First-principles data

According to DD-PBE0, the F dopant at the O site of amorphous In-Zn-O with cation ratio In:Zn = 2:1 (original O-site coordination: 1 Zn + 3 In at 1.98, 2.12, 2.12 and 2.59 Å, respectively) (remark: a learned potential made the glass; not checked against measurements; one site in one model) has an incorporation energy of ½F2 into the O vacancy (initial charge 0, final charge +1, Fermi energy at the CBM, negative if exothermic) of -5.61 eV and an incorporation energy of ½F2 into the O vacancy (initial charge +2, final charge +1, Fermi energy at the CBM, negative if exothermic) of -4.58 eV. At the r²SCAN level, Cl on O's site in amorphous InGaZnO4 of low density (4.75 g/cm³) (at an O site originally bonded to Ga at 1.88 Å, Zn at 2.01 Å, In at 2.26 Å, In at 2.45 Å) (remark: a learned potential made the glass; not checked against measurements; one site in one model) shows an incorporation energy of ½Cl2 into the O vacancy (initial charge 0, final charge +1, Fermi energy at the CBM, negative if exothermic) of -2.35 eV and an incorporation energy of ½Cl2 into the O vacancy (initial charge +2, final charge +1, Fermi energy at the CBM, negative if exothermic) of -2.11 eV. According to HSE06 (relaxed in HSE06), the F dopant at the O site of amorphous Ga-Zn-O with cation ratio Ga:Zn = 1:5 (on a fourfold-coordinated O site with Zn neighbors at 1.93, 1.95, 1.95 and 2.02 Å in the defect-free host) (remark: a learned potential made the glass; not checked against measurements; one site in one model) has an incorporation energy of ½F2 into the O vacancy (initial charge 0, final charge +1, Fermi energy at the CBM, negative if exothermic) of -3.70 eV and an incorporation energy of ½F2 into the O vacancy (initial charge +2, final charge +1, Fermi energy at the CBM, negative if exothermic) of -5.83 eV. At the r²SCAN level, N occupying the oxygen site in amorphous 3:2:1 In-Ga-Zn oxide (site: O, original bond lengths: O–Ga 1.85 and 1.97 Å, O–In 2.25 and 2.63 Å) (remark: a learned potential made the glass; not checked against measurements, and a related check on crystals missed; one site in one model; includes a lasting rearrangement of the glass) shows an incorporation energy of ½N2 into the O vacancy (initial charge 0, final charge -1, Fermi energy at the CBM, negative if exothermic) of -0.45 eV and an incorporation energy of ½N2 into the O vacancy (initial charge +2, final charge -1, Fermi energy at the CBM, negative if exothermic) of 0.13 eV. According to DD-PBE0, F occupying the oxygen site in amorphous 2:1:2 In-Ga-Zn oxide (average over sites) (remark: a learned potential made the glass; not checked against measurements) has an incorporation energy of ½F2 into the O vacancy (initial charge +2, final charge +1, Fermi energy at the CBM, negative if exothermic) of -4.78 eV. According to DD-PBE0, Cl on O's site in amorphous In-Ga oxide (In:Ga = 1:1) (mean over sites) (remark: a learned potential made the glass; not checked against measurements; the sites that gave a value needn't be typical) has an incorporation energy of ½Cl2 into the O vacancy (initial charge 0, final charge +1, Fermi energy at the CBM, negative if exothermic) of -1.42 eV. At the DD-PBE0 level, the N dopant at the O site of amorphous Ga-Zn-O with cation ratio Ga:Zn = 1:2 (O site originally coordinated by two Ga at 1.83 and 1.85 Å and one Zn at 1.99 Å) (remark: a learned potential made the glass; not checked against measurements, and a related check on crystals missed; one site in one model) shows an incorporation energy of ½N2 into the O vacancy (initial charge 0, final charge -1, Fermi energy at the CBM, negative if exothermic) of -1.20 eV and an incorporation energy of ½N2 into the O vacancy (initial charge +2, final charge -1, Fermi energy at the CBM, negative if exothermic) of -3.80 eV. According to r²SCAN, F occupying the oxygen site in amorphous 2:1:3 In-Ga-Zn oxide (original O-site coordination: 1 Ga + 3 Zn at 1.87, 1.97, 2.02 and 2.20 Å, respectively) (remark: a learned potential made the glass; not checked against measurements; one site in one model) has an incorporation energy of ½F2 into the O vacancy (initial charge 0, final charge +1, Fermi energy at the CBM, negative if exothermic) of -5.32 eV and an incorporation energy of ½F2 into the O vacancy (initial charge +2, final charge +1, Fermi energy at the CBM, negative if exothermic) of -4.19 eV. According to HSE06, F occupying the oxygen site in amorphous 1:3:2 In-Ga-Zn oxide (O site originally coordinated by two Ga at 1.86 and 1.89 Å and one In at 2.19 Å) (remark: a learned potential made the glass; not checked against measurements; one site in one model) has an incorporation energy of ½F2 into the O vacancy (initial charge 0, final charge +1, Fermi energy at the CBM, negative if exothermic) of -4.23 eV and an incorporation energy of ½F2 into the O vacancy (initial charge +2, final charge +1, Fermi energy at the CBM, negative if exothermic) of -5.16 eV. According to HSE06, F occupying the oxygen site in amorphous 10:1:1 In-Ga-Zn oxide (in place of an O atom that had three In nearest neighbors at 2.07, 2.10 and 2.16 Å) (remark: a learned potential made the glass; not checked against measurements; one site in one model) has an incorporation energy of ½F2 into the O vacancy (initial charge 0, final charge +1, Fermi energy at the CBM, negative if exothermic) of -4.86 eV and an incorporation energy of ½F2 into the O vacancy (initial charge +2, final charge +1, Fermi energy at the CBM, negative if exothermic) of -4.20 eV. At the HSE06 (relaxed in HSE06) level, N occupying the oxygen site in amorphous 2:1:1 In-Ga-Zn oxide (average over sites) (remark: a learned potential made the glass; not checked against measurements, and a related check on crystals missed) shows an incorporation energy of ½N2 into the O vacancy (initial charge 0, final charge -1, Fermi energy at the CBM, negative if exothermic) of 0.43 eV and an incorporation energy of ½N2 into the O vacancy (initial charge +2, final charge -1, Fermi energy at the CBM, negative if exothermic) of 0.28 eV. According to HSE06 (relaxed in HSE06), N on O's site in amorphous In-Ga-Zn oxide (In:Ga:Zn = 1:1:4) (at an O site originally bonded to Zn at 1.99 Å, Zn at 2.03 Å, Zn at 2.04 Å, Zn at 2.09 Å) (remark: a learned potential made the glass; not checked against measurements, and a related check on crystals missed; one site in one model) has an incorporation energy of ½N2 into the O vacancy (initial charge 0, final charge -1, Fermi energy at the CBM, negative if exothermic) of -0.28 eV and an incorporation energy of ½N2 into the O vacancy (initial charge +2, final charge -1, Fermi energy at the CBM, negative if exothermic) of -0.60 eV. At the HSE06 level, Cl on O's site in amorphous In-Ga-Zn oxide (In:Ga:Zn = 4:1:1) (at an O site originally bonded to Ga at 2.00 Å, Zn at 2.07 Å, In at 2.27 Å, In at 2.30 Å) (remark: a learned potential made the glass; not checked against measurements; one site in one model; includes a lasting rearrangement of the glass) shows an incorporation energy of ½Cl2 into the O vacancy (initial charge +2, final charge +1, Fermi energy at the CBM, negative if exothermic) of -0.90 eV. According to HSE06, F on O's site in amorphous In-Zn oxide (In:Zn = 1:1) (at an O site originally bonded to Zn at 1.97 Å, In at 2.17 Å, In at 2.17 Å, In at 2.22 Å) (remark: a learned potential made the glass; not checked against measurements; one site in one model) has an incorporation energy of ½F2 into the O vacancy (initial charge 0, final charge +1, Fermi energy at the CBM, negative if exothermic) of -4.99 eV and an incorporation energy of ½F2 into the O vacancy (initial charge +2, final charge +1, Fermi energy at the CBM, negative if exothermic) of -4.38 eV. According to r²SCAN, the F dopant at the O site of amorphous Ga-Zn-O with cation ratio Ga:Zn = 2:1 (in place of an O atom that had three Ga nearest neighbors at 1.84, 1.86 and 1.87 Å) (remark: a learned potential made the glass; not checked against measurements; one site in one model) has an incorporation energy of ½F2 into the O vacancy (initial charge 0, final charge +1, Fermi energy at the CBM, negative if exothermic) of -4.18 eV and an incorporation energy of ½F2 into the O vacancy (initial charge +2, final charge +1, Fermi energy at the CBM, negative if exothermic) of -5.50 eV. According to DD-PBE0, the N dopant at the O site of amorphous In-Ga-O with cation ratio In:Ga = 2:1 (average over sites) (remark: a learned potential made the glass; not checked against measurements, and a related check on crystals missed; the sites that gave a value needn't be typical) has an incorporation energy of ½N2 into the O vacancy (initial charge 0, final charge -1, Fermi energy at the CBM, negative if exothermic) of 0.21 eV and an incorporation energy of ½N2 into the O vacancy (initial charge +2, final charge -1, Fermi energy at the CBM, negative if exothermic) of 0.08 eV. At the HISS level, the F dopant at the O site of amorphous In-Zn-O with cation ratio In:Zn = 1:2 (at the oxygen position bound to zinc at 1.92, 1.99 and 2.08 Å and to indium at 2.10 Å before defect formation) (remark: a learned potential made the glass; not checked against measurements; one site in one model; a lower form of another sort isn't counted) shows an incorporation energy of ½F2 into the O vacancy (initial charge 0, final charge +1, Fermi energy at the CBM, negative if exothermic) of -3.67 eV and an incorporation energy of ½F2 into the O vacancy (initial charge +2, final charge +1, Fermi energy at the CBM, negative if exothermic) of -4.12 eV. At the DD-PBE0 level, Cl on O's site in amorphous In-Zn oxide (In:Zn = 1:5) (at an O site originally bonded to Zn at 1.96 Å, Zn at 1.99 Å, Zn at 2.01 Å, Zn at 2.09 Å) (remark: a learned potential made the glass; not checked against measurements; one site in one model) shows an incorporation energy of ½Cl2 into the O vacancy (initial charge 0, final charge +1, Fermi energy at the CBM, negative if exothermic) of -1.56 eV and an incorporation energy of ½Cl2 into the O vacancy (initial charge +2, final charge +1, Fermi energy at the CBM, negative if exothermic) of -1.59 eV. At the r²SCAN level, Cl occupying the oxygen site in a-In2O3 (average over sites) (remark: a learned potential made the glass; not checked against measurements; the sites that gave a value needn't be typical) shows an incorporation energy of ½Cl2 into the O vacancy (initial charge 0, final charge +1, Fermi energy at the CBM, negative if exothermic) of -1.99 eV and an incorporation energy of ½Cl2 into the O vacancy (initial charge +2, final charge +1, Fermi energy at the CBM, negative if exothermic) of -1.04 eV. According to HSE06 (relaxed in HSE06), N occupying the oxygen site in a-Ga2O3 (in place of an O atom that had three Ga nearest neighbors at 1.82, 1.84 and 1.89 Å) (remark: a learned potential made the glass; not checked against measurements, and a related check on crystals missed; one site in one model) has an incorporation energy of ½N2 into the O vacancy (initial charge 0, final charge -1, Fermi energy at the CBM, negative if exothermic) of -0.87 eV and an incorporation energy of ½N2 into the O vacancy (initial charge +2, final charge -1, Fermi energy at the CBM, negative if exothermic) of -2.19 eV. According to r²SCAN, F occupying the oxygen site in amorphous 1:3:6 In-Ga-Zn oxide (O site originally coordinated by two Zn (1.92, 1.97 Å), one Ga (2.03 Å) and one In (2.23 Å)) (remark: a learned potential made the glass; not checked against measurements; one site in one model; a lower form of another sort isn't counted) has an incorporation energy of ½F2 into the O vacancy (initial charge 0, final charge +1, Fermi energy at the CBM, negative if exothermic) of -4.45 eV. According to r²SCAN, the N dopant at the O site of amorphous In-Ga-O with cation ratio In:Ga = 1:5 (at the oxygen position bound to gallium at 1.91, 2.06 and 2.07 Å and to indium at 2.33 Å before defect formation) (remark: a learned potential made the glass; not checked against measurements, and a related check on crystals missed; one site in one model) has an incorporation energy of ½N2 into the O vacancy (initial charge 0, final charge -1, Fermi energy at the CBM, negative if exothermic) of -0.67 eV and an incorporation energy of ½N2 into the O vacancy (initial charge +2, final charge -1, Fermi energy at the CBM, negative if exothermic) of -0.53 eV. At the HISS level, N on O's site in amorphous In-Ga-Zn oxide (In:Ga:Zn = 1:4:1) (at an O site originally bonded to Ga at 1.81 Å, Ga at 1.87 Å, Zn at 1.94 Å) (remark: a learned potential made the glass; not checked against measurements, and a related check on crystals missed; one site in one model) shows an incorporation energy of ½N2 into the O vacancy (initial charge 0, final charge -1, Fermi energy at the CBM, negative if exothermic) of -0.69 eV and an incorporation energy of ½N2 into the O vacancy (initial charge +2, final charge -1, Fermi energy at the CBM, negative if exothermic) of -1.71 eV. At the HISS level, F on O's site in amorphous In-Ga-Zn oxide (In:Ga:Zn = 3:1:1) (mean over sites) (remark: a learned potential made the glass; not checked against measurements; the sites that gave a value needn't be typical) shows an incorporation energy of ½F2 into the O vacancy (initial charge 0, final charge +1, Fermi energy at the CBM, negative if exothermic) of -4.80 eV and an incorporation energy of ½F2 into the O vacancy (initial charge +2, final charge +1, Fermi energy at the CBM, negative if exothermic) of -4.84 eV.